Simulation summary

* CdI₂, neutral V_I in a sheet, supercell of 36 atoms, under iodine-rich conditions: SCAN+rVV10 (remark: doubtful: it includes the strain energy of another functional's geometry) formation enthalpy 3.05 eV